DFT results

RPBE//r2SCAN+rVV10 run on bare amorphous HfO2, reaction Hf* + NbF5(g) → [1 Nb in Hf's place, with 1 F adsorbed]* + HfF4(g) at a top Hf atom (originally bonded to 5 O), 1.19 nm² cell (remark: not checked against measurements; one patch of a glass that a learned potential made) finished: calculated reaction energy of the conversion reaction = -1.05 eV